First-principles data

1. an extra K atom in amorphous Ti35Al15N50, relaxed from the largest voids, mean over sites: r²SCAN (remark: a learned potential made the glass) Bader charge of K (at the easiest hop's saddle) 0.66 e, Bader volume of K (at the easiest hop's saddle) 14.5 Å³, magnetic moment of K (at the easiest hop's saddle) 0 μB, distance from K to its nearest atom (at the easiest hop's saddle) 2.45 Å
2. clean β-Si3N4(0001) slab, surface Si atom (bonded to 3 N, and to C of the adsorbate; 0.2 Å below the adsorbate-free surface's top heavy atom) beside intact adsorbed C2H4, adsorbed at a surface density of 0.67 × 10¹⁴ per cm²: r2SCAN on r2SCAN+rVV10 geometries (remark: the surface is metastable, as it has a lower form) Bader charge of Si (ground state) 2.98 e, Bader charge of Si (with the core hole, counting its charge) 2.62 e
3. amorphous SiO2 with 4.1 OH per nm², band of the umbrella of CH3 bonded to N (one mode per cell) at the reacting site after the step O-H* + (O)2Hf(NEtMe)2* → (O)3Hf(NEtMe)* + HNEtMe (earlier: Hf(NEtMe)4 binds at O-H and loses NEtMe as HNEtMe, then the grafted group loses NEtMe as HNEtMe to another O-H), 1.5 nm² cell: PBEsol (remark: such values missed their lab check in r2SCAN+rVV10; one small patch, and a learned potential made the glass; the product may have lower forms) harmonic wavenumber 1376 cm-1
4. C40 MoSi2, P_i center: r2SCAN with HSE06 band edges (remark: a lower state may be missing; a further charge may be stable; a charge may not be stable; this method missed its lab check) highest stable charge 3 e
5. the aqueous cleavage of the Si-O bond of Si(OH)2-O in the ring Si(OH)2O(SiH2O) (a cluster model of strained SiO2) by OH⁻ with N(CH3)4⁺, 3 further explicit waters, etchant at 1 mol/L, its parts already together, associative path: PBE0-D3(BJ)/SMD//B3LYP-D4 (remark: this method missed its lab check; the change with temperature is unreliable) log10 of the Eyring rate per bond in s⁻¹ (80 °C, 1 mol/L of preassociated etchant) 7.3
6. reduced-density amorphous InGaZnO4 (ρ = 4.75 g cm⁻³), O atom (neighbours Ga at 1.84 Å (which has 4 O), In at 2.12 Å (3 O), Zn at 2.13 Å (4 O), In at 2.21 Å (6 O); 3.18 Å from the defect) at an O vacancy holding one H (charge -1; as H on metal; the missing O was bonded to 3 In; nearest metals In at 1.7 Å, In at 1.7 Å, In at 2.2 Å, Zn at 3.1 Å and Zn at 3.3 Å): r²SCAN (remark: such values missed their lab check; a learned potential made the glass; it may ionize in a larger cell; metals trap two of the electrons, and in HSE06 such forms are almost never as stable as charge +1) quadrupole coupling C_Q of ¹⁷O -1.54 MHz, field-gradient asymmetry η 0.16
7. BN (F-43m), Zn on B's site, net spin 1 μB at charge 0 and 0 μB at charge -1: HISS mass-weighted displacement ΔQ between the charge states (0/-1) 0.57 amu^½ Å, largest displacement of an atom between the charge states (0/-1) 0.05 Å
8. Mo (Im-3m, cubic), ordered alloy with rhodium at a site fraction x = 1/16 on the molybdenum sublattice, neutral Mo15Rh supercell, space group Pm-3m, uniaxial tension along [100], transverse stresses relaxed: r²SCAN (remark: not checked against measurements; earlier instabilities weren't tested) ideal tensile strength (first peak of the true stress) 25.0 GPa, engineering tensile strain at the peak stress 12.5 %, change in the ideal tensile strength from the pure host's -20.7 %
9. surface reaction HCl(a) → Cl(a) + H(a) over Al-terminated Al3Ti(110) precovered by Cl at 11.4 per nm², lateral cell area: 1.4 nm²: r2SCAN+rVV10//rev-vdW-DF2 (remark: the same calculation in rev-vdW-DF2 missed its lab check on clean surfaces' barriers; the layer has a lower arrangement that the search missed; the surface itself rearranges; counts from the reactant's rearranged layer; the top may be too high, as its layer is in a higher form than the reactant's; may include a further rebuilding of the surface) energy of the transition state relative to the gas-phase reactant 0.32 eV, energy of the transition state less that on the clean surface, both relative to the gas 0.37 eV
10. Bi monomer on Ag(100): RPBE (remark: the same calculation in r2SCAN+rVV10 missed its lab check on barriers) hopping diffusion barrier in the easiest direction 0.610 eV, barrier for exchange with a surface atom 0.579 eV
11. hexagonal La2O3, Ni_La center, M_tot = 5 μ_B at q = +2, M_tot = 4 μ_B at q = +1: HSE06 (remark: the same atoms are lower as another defect; the spin is unsure; the carrier changes its orbital on the way; one vibration describes it poorly; the host also self-traps holes; from an extrapolated curve; such barriers missed their lab check, and real ones can be far lower) classical capture barrier from the configuration-coordinate curves (hole capture at charge +1) 0.05 eV, Marcus capture barrier (hole capture at charge +1) 0.05 eV
12. bilayer of α-In2Se3-type In2Te3 (fourfold side up) on α-In2Se3-type In2Te3 (fourfold side down) in AbBcA BcAaB stacking, atomic planes listed from the bottom, A/B/C for anions and a/b/c for cations: optB86b-vdW (remark: not checked against measurements; a layer's own planes slip at some shifts, so it may keep its form only by symmetry; sensitive to the choice of valence shells) interlayer spacing between the facing atomic planes 2.844 Å
13. bare monoclinic HfO2(-111), band of the Si-O stretch of O bonded to two Hf and Si (mixed with the symmetric N-C stretch of CH3 bonded to N; one mode per cell) at the reacting site after the step SiMe2(NMe2)2 → SiMe2(NMe2)* + NMe2*, 1.3 nm² cell: r2SCAN+rVV10 (remark: not checked against measurements; the product may have lower forms) infrared intensity (per cell, field normal to the surface) 14 km/mol
14. interstitial O near the interface of amorphous HfO2 on amorphous InGa3Zn2O8, 5.9 Å into the amorphous InGa3Zn2O8 from interface 1, bonded to 1 Ga + 1 O + 1 Zn at charge 0, bonded to 3 Ga at charge -2, Fermi level at the VBM of amorphous InGa3Zn2O8, against O2 molecules: HISS (remark: one site in one model; includes a wider rearrangement of the stack; not converged with the cell's size; its depth differs with its charge; not checked against measurements) formation energy (charge -2) 5.79 eV
15. amorphous 10:1:1 indium-gallium-zinc oxide, O atom (bonded to 3 In and 1 Zn; 3.65 Å from the defect) at an O vacancy holding two H (charge +2; as one H on metal and a hydroxyl; the missing O was bonded to 2 In and 1 Ga; nearest metals Ga at 1.8 Å, In at 2.0 Å, In at 2.3 Å, In at 3.2 Å and In at 3.5 Å): LAK on r2SCAN geometries (remark: such values missed their lab check; a learned potential made the glass) quadrupole coupling C_Q of ¹⁷O -3.01 MHz
16. elementary step cyclo[C(CH2CH3)(SiH)CHCHCHCH]* → cyclo[C(CH2CH3)(Si)CHCHCHCH]* + H* on the Co/Si-terminated CoSi2(110) surface: r2SCAN+rVV10//rev-vdW-DF2 (remark: the same calculation in rev-vdW-DF2 missed its lab check) activation barrier from the adsorbed reactant 0.46 eV
17. otherwise clean GaAs(110), reaction H* + H* → H2(g) (recombinative desorption) at two bonded surface atoms (In-H and As-H), 1.35 nm² cell: transition-state theory on ωB97M-V//r2SCAN+rVV10 (remark: r2SCAN+rVV10 missed its lab check on barriers; a higher saddle may lie on the way) log10 of the rate constant of crossing the barrier in s⁻¹ (400 °C) 0.6, log10 of the rate constant of crossing the barrier in s⁻¹ (550 °C) 2.9, log10 of the rate constant of crossing the barrier in s⁻¹ (700 °C) 4.5
18. C_Te substitution with a neighbouring V_Te on the far side of free-standing 1L 2H-MoTe2: r2SCAN+rVV10 (remark: such values missed their lab check) transition level above valence band (-1/-2) 1.66 eV, transition level below conduction band (-1/-2) -0.49 eV, transition level relative to the vacuum level (-1/-2) -3.41 eV
19. SiGe (F-43m) with Cd on 3.12% of the Si sites (7.3×10²⁰ cm⁻³), ordered alloy, periodic array of neutral dopants, at the undoped r2SCAN lattice, no spin-orbit coupling: HSE06 on r2SCAN geometries (remark: not checked against measurements; a negative gap means that bands overlap; its carriers are neither clearly free nor bound) calculated gap between the doped cell's filled and empty bands (at the sampled k-points) -0.368 eV
20. gas-phase dissociation RhCp(OH2) → Rh(OH2) + Cp: CCSD(T)//ωB97X-D3(BJ) (remark: not checked against measurements; a ground state's spin is unsure) bond dissociation energy at 0 K 3.68 eV
21. gas-phase dissociative ionization e⁻ + W(CO)4(PMe3) → W(CO)3(PMe3) + CO⁺ + 2 e⁻: PBE0-D3(BJ)//ωB97X-D3(BJ) (remark: not checked against measurements) thermochemical threshold energy at 0 K 16.09 eV
22. (OH + H)/Si0.5Ge0.5(100) (Si–OH and Ge–H on each dimer, alternate sides of the row), N atom (in C8H25N4Zr; bonded to 2 C and Zr; one of 3 alike) of reacted Zr(NMe2)4 (turned into C8H25N4Zr (with H from the slab, on O)), adsorbed at a surface density of 0.82 × 10¹⁴ per cm²: r2SCAN ΔSCF on r2SCAN+rVV10 geometries (remark: its lab check passed, but had no case like this; one random arrangement of the alloy; other products may be lower) core-level N 1s binding energy (from the vacuum level of the adsorbate-free surface, calibrated to one measured line) 402.11 eV
23. amorphous indium gallium oxide with an atomic In:Ga ratio of 3:1, O atom (bonded to 3 In; 3.11 Å from the defect) at an O vacancy holding two H (charge 0; as two H on metals; the missing O was bonded to 4 In; nearest metals In at 2.2 Å, In at 2.2 Å, In at 2.2 Å, In at 2.4 Å and In at 3.7 Å): r²SCAN (remark: such values missed their lab check; a learned potential made the glass) quadrupole coupling C_Q of ¹⁷O 4.78 MHz, field-gradient asymmetry η 0.15
24. amorphous In-Ga-Zn oxide (In:Ga:Zn = 2:3:1), Ga atom (bonded to 4 O; 3.94 Å from the defect) at an O vacancy with one H 2.9 Å away (charge -1; as H on metal; the missing O was bonded to 2 In and 2 Ga; the metals nearest to the vacant site are Zn at 0.9 Å, In at 2.2 Å, In at 2.4 Å, Ga at 2.6 Å and Zn at 3.4 Å): HSE06 on r2SCAN geometries (remark: such values missed their lab check; a learned potential made the glass; metals trap two of the electrons, and in HSE06 such forms are almost never as stable as charge +1; the sign means little, as η is near 1) quadrupole coupling C_Q of ⁷¹Ga -12.2 MHz
25. HfSiO4 (I41/amd), La on Hf's site, charge 0, spin 1/2, about C1 symmetry, nucleus: Hf with 8 O at 2.03 to 2.30 Å, 2.09 Å from the atom with the most spin: PBEsol on HSE06 geometries (remark: the defect's images may have set the spin's place) net spin on the atom (in its Voronoi cell) -0.008 electrons
26. gaseous YCp2(SiH3), name: bis(cyclopentadienyl)(silyl)yttrium: ωB97M-V without VV10//ωB97X-D3(BJ) dipole moment 4.80 D
27. wet-etch step in which aqueous F⁻ together with NH4⁺ breaks the Si-N bond of Si(CH3)2(NH2)-NHSiH3 (cluster model for SiCN), extra explicit H2O: 3, etchant: 1 mol/L, preassociated, mechanism: associative: LC-ωPBE-D3(BJ)/SMD//B3LYP-D4 (remark: this method missed its lab check; the change with temperature is unreliable; ωB97M-V's Si-N barriers are far below those from measured etch rates) log10 of the Eyring rate per bond in s⁻¹ (80 °C, 1 mol/L of preassociated etchant) 1.2
28. amorphous 3:2:1 indium-gallium-zinc oxide, In atom (with a share of the trapped electrons; neighbours O at 2.11, 2.13 and 2.18 Å; nearest metal In at 2.88 Å; 3.01 Å from the defect) at interstitial H (charge -1; as a hydroxyl; nearest metals Ga at 2.6 Å, In at 2.7 Å, In at 2.8 Å, In at 3.0 Å and In at 3.4 Å): r²SCAN (remark: a learned potential made the glass; it may ionize in a larger cell; metals trap two of the electrons, and in HSE06 such forms are almost never as stable as charge +1) gain of s electrons in the atom's sphere (relative to the same atom without the defect) 0.18
29. HfZrO4 (Pc), Mn on Hf's site, polar orthorhombic phase, Hf and Zr in alternate (001) planes, charge 0, spin 3/2, about C1 symmetry, nucleus: O with 1 Mn at 2.05 Å, 2 Zr at 2.15 to 2.41 Å and 1 Hf at 2.29 Å, 2.05 Å from the atom with the most spin: DD-PBE0 on HSE06 geometries isotropic ¹⁷O hyperfine coupling a 1.01 MHz, axial ¹⁷O hyperfine coupling b (A∥ = a + 2b) 2.46 MHz, quadrupole coupling eQVzz/h of ¹⁷O -3.20 MHz, net spin on the atom (in its Voronoi cell) -0.018 electrons
30. tin-doped Hf0.5Zr0.5O2 in the polar Pca2_1 phase, Sn on 6.25% of cation sites, Hf15Zr15Sn2O64 SQS supercell, one configuration, matched to the polar phase's (111) plane at 0% biaxial strain, own lowest-energy orientation: LDA (remark: not checked against measurements) energy relative to the polar Pca21 film 0.0 meV per formula unit
31. solid Os3(CO)9Se2, molecular crystal, space group P-1, 2 formula units per primitive cell: rev-vdW-DF2 (remark: this method missed its lab check on differences between like compounds; probably too high, as the crystal has no thermal expansion or disorder) sublimation entropy at 298 K and 1 bar 258 J/(mol K)
32. amorphous gallium zinc oxide with an atomic Ga:Zn ratio of 1:2, Ga atom (bonded to 4 O; 2.90 Å from the defect) at an O vacancy (charge +2; the missing O was bonded to 1 Ga and 2 Zn; nearest metals Zn at 2.3 Å, Zn at 2.6 Å, Ga at 2.9 Å, Zn at 3.1 Å and Zn at 3.1 Å): HSE06 on r2SCAN geometries (remark: such values missed their lab check; a learned potential made the glass) quadrupole coupling C_Q of ⁷¹Ga 27.8 MHz